When rhombohedral AlZr2N in R-3m is calculated with r2SCAN, the lowest zone-centre optic mode frequency (negative when imaginary) is 134.8 cm^-1.
We ran PBEsol on orthorhombic SrAs in Immm and found that its lowest zone-centre optic mode frequency (negative when imaginary) is 80.77 cm^-1.
We ran r2SCAN on orthorhombic MgCd2STe2 in Imm2 and found that its lowest zone-centre optic mode frequency (negative when imaginary) is 34.60 cm^-1, its κl,avg (300 K) is 4.494 W/m·K and its directionally averaged lattice thermal conductivity at 300 K without isotope scattering is 4.576 W/m·K.
When monoclinic AuRbCsF6 in Cm is calculated with r2SCAN, the lowest zone-centre optic mode frequency (negative when imaginary) is 59.90 cm^-1.
We ran HSE06 on KCo2P2 in I4/mmm and found that its lowest zone-centre optic mode frequency (negative when imaginary) is 113.3 cm^-1.
When karrooite (MgTi2O5) in Cmcm is calculated with PBEsol, the lowest zone-centre optic mode frequency (negative when imaginary) is 115.4 cm^-1.
We ran PBEsol on orthorhombic Al2BaO4 in Ama2 ((001) biaxial strain, ε = -1%) and found that its lowest zone-centre optic mode frequency (negative when imaginary) is 41.40 cm^-1, its direction-averaged optical dielectric constant is 3.095 and its static refractive index n(0) averaged over directions is 1.759. Experimentally, unstrained Al2BaO4 (P63) has a refractive index of 1.683 (at 589 nm).
We ran PBEsol on ZrNiAuAl in P-6m2 and found that its lowest zone-centre optic mode frequency (negative when imaginary) is 81.99 cm^-1, its phonon-limited in-plane resistivity ρab at 300 K is 29.46 μΩ-cm, its c-axis electron-phonon resistivity at 300 K is 88.63 μΩ-cm, its electron-phonon mass enhancement parameter λ is 0.297 and its electron mean free path at 300 K is 6.040 nm.
When ZnIn2Te4 in P-42m is calculated with PBEsol, the lowest zone-centre optic mode frequency (negative when imaginary) is 41.72 cm^-1.
When trigonal Ti5TaC3 in P31m is calculated with HSE06, the lowest zone-centre optic mode frequency (negative when imaginary) is 165.1 cm^-1.
We ran r2SCAN on KLiGeCl6 in F-43m and found that its lowest zone-centre optic mode frequency (negative when imaginary) is -173.4 cm^-1.
When monoclinic CaLi2I4 in C2/m is calculated with LC-ωPBE, the lowest zone-centre optic mode frequency (negative when imaginary) is 32.65 cm^-1.